Within r2SCAN, Li3MnN2 (I-42d) is found to have an E_form of -0.57 eV per atom.
RbLaMg4As4 (C2/c) was studied in r2SCAN, where its E_form equals -1.00 eV per atom.